Simulation summary

compound	space group	method	result
MgAg6Ga4	No. 187	DFT-r2SCAN	absorption cross section per particle volume (C_abs/V) for a small sphere immersed in water, 400 to 700 nm 15 μm²/μm³; absorption cross section per particle volume (C_abs/V) for a small sphere immersed in water, 700 to 1350 nm 2.7 μm²/μm³
MgAl2GeO6	No. 15	DFT-r2SCAN	n(Al 3p) per atom summed over filled states 0.7; centroid of the occupied Al 3p PDOS (E_VBM = 0) -3.83 eV; n(Ge 4s) per atom summed over filled states 0.6; centroid of the occupied Ge 4s PDOS (E_VBM = 0) -7.78 eV; n(Ge 4p) per atom summed over filled states 1.0; centroid of the occupied Ge 4p PDOS (E_VBM = 0) -4.75 eV
MgZn2-type ErTc2	-	DFT-r2SCAN	g(EF) 1.12 per eV per atom
Cs3Ca2I2Br5	No. 139	r²SCAN+rVV10	magnitude of CQ(I) 103 MHz; highest zero-field quadrupole resonance frequency of the I nuclei 30.8 MHz
CaEuZn2Ge2	P-3m1	DFT-r2SCAN	local magnetic moment on Eu 6.83 Bohr magnetons
TiNi2Rh	No. 123	DFT-r2SCAN	L* 86; CIE a* -1; b* coordinate in CIELAB colour space 0.00; chroma in the CIE L*a*b* colour space 1
C13H13NOSe	No. 2	r²SCAN+rVV10 shifted to the HSE06 gap	long-wavelength limit of the optical refractive index n∞ 1.90; clamped-ion dielectric permittivity ε(∞) 3.62; optical constant n at 589 nm 2.00; Δn (long-wavelength limit) 0.308; double refraction for 589 nm light 0.440; reciprocal dispersive power 9.5
TmRhGe	No. 62	DFT-r2SCAN	intensity reflection coefficient at 450 nm 43 %; intensity reflection coefficient at 550 nm 46 %; intensity reflection coefficient at 633 nm 42 %; intensity reflection coefficient at 650 nm 42 %
YbFe(OH)2Cl2	No. 8	r²SCAN+U+rVV10	Fe-site μ_spin magnitude (incl. SOC) 3.43 Bohr magnetons; total spin magnetic moment with spin-orbit coupling 3.95 μB per formula unit
Sc2CrSbO8	No. 65	r²SCAN+U	electron effective mass 3.20 m_e
BaPd2Ge	No. 63	DFT-r2SCAN	mean Bader charge on barium atoms 1.26 e; mean Bader charge on palladium atoms -0.61 e; mean Bader charge on germanium atoms -0.05 e
Mg3Mn5O4(BO3)4	No. 1	r²SCAN+U	⟨V_Bader⟩(Mg) 4.7 Å3; ⟨V_Bader⟩(Mn) 8.4 Å3; ⟨V_Bader⟩(B) 1.6 Å3; ⟨V_Bader⟩(O) 13.4 Å3